Calculated properties

Within PET-OMat-S (machine-learned potential), cubic MgO₂ (-3% biaxial strain in the (001) plane) is found to have a volume of 9.4 Å³/atom.
Bi4O4TeS (space group Cmmm) was studied in HSE06, where its lowest optical phonon at the zone centre (negative if imaginary) equals -59.65 cm⁻¹.
Cd5 Hg3 S5 Se3 (space group P3m1, #156) was studied in HSE06, where its calculated smallest direct gap equals 0.774 eV.
As2 Cd2 Cu1 O8 (space group P1̄, #2) was studied in r2SCAN, where its volume equals 13.6 Å³/atom.
Within r2SCAN, Ag3 K3 P2 (space group R3̄m, #166) is found to have a lowest optical phonon at the zone centre (negative if imaginary) of 66.31 cm⁻¹, a mean electronic relative permittivity of 6.823 and a long-wavelength refractive index (mean over directions) of 2.612.
Cs1 In1 Te2 (space group I4̄m2, #119) was studied in MS2 (remark: doubtful: it includes the strain energy of another functional's geometry), where its energy of formation equals -0.73 eV/atom.
Al1 In1 Mg1 Se4 (space group I4̄, #82) was studied in PBEsol, where its long-wavelength refractive index (mean over directions) equals 2.498.
Nb2Co (space group I4/mcm) (-3% biaxial strain in the (110) plane) was studied in r2SCAN, where its lowest optical phonon at the zone centre (negative if imaginary) equals 124.0 cm⁻¹.
Ca3GaN (space group Pm-3m) was studied in SevenNet-l3i5 (machine-learned potential), where its longitudinal speed of sound in a polycrystal equals 5.838 km/s, its transverse speed of sound in a polycrystal equals 3.441 km/s and its elastic Debye temperature equals 398.4 K.
Within r2SCAN, Cu2 Mg2 Y1 (space group I4/mmm, #139) is found to have a density of 4.516 g/cm³, a mean distance to the nearest neighbour of 2.646 Å, a lattice constant a of 4.050 Å, a lattice constant c of 11.86 Å and a mean distance from the Cu site to its 5 nearest neighbours of 2.632 Å.
Within r2SCAN, Be1 Hg1 Mg1 S3 (space group Imm2, #44) (-4.5% biaxial strain in the (001) plane, other dimensions held) is found to have a calculated band gap of 2.15 eV.
Within PBEsol+U, B1 Ba1 Ca1 F1 O3 (space group P6̄, #174) is found to have a mean electronic relative permittivity of 2.982, a long-wavelength refractive index (mean over directions) of 1.727 and a birefringence (extraordinary less ordinary index) of -0.033.
Cd2 P4 Si1 Sn1 (space group I4̄, #82) (+1.2% biaxial strain in the (110) plane) was studied in PBEsol (remark: doubtful), where its static permittivity equals 14.8.
Mo1 P4 Ta1 W2 (space group P6̄m2, #187) was studied in HSE06, where its density of states within about 0.2 eV of the Fermi level equals 0.332 states/eV per atom.
Within HSE06, Hg4Zn3Se2Te5 (space group R3m) is found to have an energy of formation of -0.43 eV/atom.
Ba2 F2 Mg1 Te2 (space group P4̄m2, #115) was studied in HSE06, where its energy of formation equals -2.62 eV/atom.
Within PBE0@PBE, Ca3 O4 Zn1 (space group Pm3̄m, #221) is found to have a calculated band gap of 3.41 eV.
Within PET-OMAD-S (machine-learned potential), C1 Hf3 N3 Nb1 (space group Pm3̄m, #221) is found to have a shear modulus (Hill average) of 157.3 GPa, a Young's modulus (Hill average) of 393.4 GPa, an elastic constant C11 of 571.4 GPa, an elastic constant C12 of 108.6 GPa, an elastic constant C44 of 121.0 GPa and a Poisson's ratio (Hill average) of 0.251.
Hf3 S6 Se4 Zr2 (space group P3m1, #156) (at 1 GPa) was studied in r2SCAN+D3(BJ), where its volume equals 22.9 Å³/atom.
Within PBEsol, C1 Mg1 Mo1 Ni2 (space group P4/mmm, #123) is found to have a density of states within about 0.2 eV of the Fermi level of 0.827 states/eV per atom, a spin polarisation near the Fermi level of -50.83 %, a shear modulus (Hill average) of 91.77 GPa, a Young's modulus (Hill average) of 237.9 GPa, an elastic constant C11 of 317.3 GPa and an elastic constant C12 of 132.7 GPa.
Al5 In2 Sb7 (space group R3m, #160) was studied in PBEsol (remark: doubtful), where its mean electronic relative permittivity equals 13.30, its mean lattice thermal conductivity at 300 K equals 11.73 W/(m K), its lattice thermal conductivity across the c axis at 300 K equals 13.41 W/(m K), its lattice thermal conductivity along the c axis at 300 K equals 8.361 W/(m K), its mean lattice thermal conductivity at 300 K with a single isotope of each element equals 11.86 W/(m K) and its long-wavelength refractive index (mean over directions) equals 3.647.
Within PET-MAD-S 1.6 (machine-learned potential), full-Heusler TiRu₂Ge (+1.8% shear strain between [110] and [001]) is found to have a lowest optical phonon at the zone centre (negative if imaginary) of 188.8 cm⁻¹.
Within PBEsol on HSE06 bands + spin-orbit coupling, Ge3Si (space group P-4m2) (remark: doubtful) is found to have an electron mobility at 300 K (mean over directions) of 15790 cm²/(V s), an electron mobility at 300 K (along c) of 18380 cm²/(V s), a hole mobility at 300 K (mean over directions) of 1681 cm²/(V s), a hole mobility at 300 K (in the basal plane) of 1655 cm²/(V s) and a hole mobility at 300 K (along c) of 1733 cm²/(V s). When Si0.25Ge0.75 (alloy, Fd-3m) is measured, the electron mobility is 370 cm²/(V s) (2.9e+16 carriers per cm³).
Within Stillinger-Weber (force field), Cd1 Hg1 Se2 (space group Cm, #8) (-0.75% biaxial strain in the (001) plane) is found to have an energy relative to the unstrained cell of 0.877 meV/atom and a mean in-plane stress, positive in tension of -0.680 GPa.